First-principles data

## S6SnTiZr (Cm), (001)-plane biaxial strain: +1.6%, cell clamped out of plane
r²SCAN+D3(BJ) results
wavenumber of the lowest-lying optical phonon at the Brillouin zone centre (negative if imaginary): -40.87 1/cm